First-principles data

According to SCAN+rVV10, Li$_3$ReH$_6$ (space group No. 225) has a calculated electronic band gap of 0.00 eV.